DFT results

| Compound | Case | Theory | Remark | Result |
|---|---|---|---|---|
| reaction step from Al(CH3)3* and MoCl5* to Al(CH3)3Cl* and MoCl4* on the Mo(321) facet | - | optB88-vdW//rev-vdW-DF2 | this method puts whole depositions too far uphill | reaction energy (each species adsorbed separately) 0.09 eV |
| Ir(111) with a terrace Br coverage of 1.0 nm⁻² | etch step *IrBr2 + *Br → IrBr3(g) (the Ir is an adatom, and takes Br from the terrace), in-plane supercell area: 1.02 nm2 | RPBE//r2SCAN+rVV10 | not checked against measurements; the open-shell product is less sure | reaction energy (to the separated products) 2.81 eV; desorption energy of the gaseous product (from its lowest adsorbed form found) 2.85 eV |
| amorphous SiO2 functionalized with Si-CH3 at 4.1 groups per nm² | etch step (*O)3Si(CH3) + HF(g) → (*O)2SiF(CH3) + *OH (HF breaking the Si-O back bond), initial coordination shell of the reacting Si: 3 O at 1.61, 1.64 and 1.66 Å plus 1 C at 1.84 Å, scissile bond 1.66 Å, supercell area 1.45 nm² | RPBE//r2SCAN+rVV10 | not checked against measurements; may include the release of crowding strain; one patch of a glass that a learned potential made; one site of one small amorphous model | reaction energy (from the separated reactants to the product) -1.70 eV |
| reaction Al(CH3CH(CH2)CH3)2(CH3O)* → Al(CH3CH(CH2)CH3)2* + CH3O* on Al-terminated Al3Ta(110) | - | optB88-vdW//rev-vdW-DF2 | this method puts whole depositions too far uphill; a bond is so stretched that an adsorbate may be little more than its pieces | reaction energy (each species adsorbed separately) 0.63 eV |
| reaction step Ta(CH3O)(NH3)(ad) → Ta(CH3OH)(NH2)(ad) over ε-TaN(10-11) with nitrogen termination | - | r2SCAN+rVV10//rev-vdW-DF2 | this method puts whole depositions too far uphill | reaction energy (each species adsorbed separately) 0.57 eV |
| a-HfO2 with an OH site density of 6.7 sites/nm² | reaction O-H* + HfCp(NMe2)3 → O-Hf(C5H5)(NMe2)2* + HNMe2 (HfCp(NMe2)3 = (cyclopentadienyl)tris(dimethylamido)hafnium) at a full inhibitor layer of benzenethiol (bound by PhSH + OH* → C6H5S* + H2O; 4.2 per nm²), 1.19 nm² periodic slab model | HSE06-D3(BJ)//r2SCAN+rVV10 | not checked against measurements; a surface atom is drawn up, over an unknown barrier; one patch of a glass that a learned potential made; the separated products may be too high | reaction energy (from the separated reactants to the separated products) 0.48 eV |
| Cu2O(100) with 5.6 bridging OH per nm² (a model of copper's native oxide) | reaction O-H* + MoCl5 → O-MoCl4* + HCl at a full inhibitor layer of (dimethylamino)trimethylsilane (bound by SiMe3(NMe2) + H* → SiC3H9* + C2H7N; 2.8 per nm²), 1.43 nm² cell | optB88-vdW//r2SCAN+rVV10 | not checked against measurements | reaction energy (from the separated reactants to the separated products) 0.57 eV |
| decomposition of surface-bound SiFCH3 to surface-bound CH3 and SiF on silicon-terminated tetragonal MoSi2(112) | - | optB88-vdW//rev-vdW-DF2 | not checked against measurements; the surface itself rearranges | reaction energy (each species adsorbed separately) 0.01 eV |
| a-Al2O3 with an OH site density of 7.2 sites/nm² | reaction O-H* + HfCp(OMe)3 → O-Hf(C5H5)(OMe)2* + MeOH (HfCp(OMe)3 = (cyclopentadienyl)trimethoxohafnium), 1.11 nm² periodic slab model | optB88-vdW//r2SCAN+rVV10 | not checked against measurements; one patch of a glass that a learned potential made; the slab has a lower form | reaction energy (from the separated reactants to the adsorbed products) -1.97 eV; reaction energy (from the separated reactants to the separated products) -1.49 eV; desorption energy of the gaseous product 0.48 eV |
| clean Ru(0001) | reaction RuO4 → RuO3* + O* at a full inhibitor layer of methanesulfonic acid (bound by MeSO3H → CH3SO3* + ½ H2; 5.7 per nm²), less one molecule per cell,, 1.57 nm² periodic slab model | r2SCAN+rVV10 | not checked against measurements; the inhibitors move aside, over an unknown barrier | reaction energy (from the separated reactants to the adsorbed products) -3.02 eV |
| mono-Cl-terminated Si(111), one Cl per top-layer Si | etch step (*Si)2SiCl2 + H(g) → (*Si)SiHCl2 + *Si• (H• breaking the Si-Si back bond; once the site has reacted with 1 Cl2), in-plane supercell area: 1.15 nm2 | HSE06-D3(BJ)//r2SCAN+rVV10 | not checked against measurements; an adsorbed atom starts beneath the surface; includes the strain of a crowded layer; other bonds change too | reaction energy (from the separated reactants to the product) -2.07 eV |
| clean Rh(111) | reaction C5H5* → C5H4* + H* (ligand's decomposition on a metal; following CpH → C5H5* + H), 0.99 nm² simulation cell | r2SCAN+rVV10 | not checked against measurements; r2SCAN+rVV10's magnetism here may be an artefact | reaction energy 0.66 eV |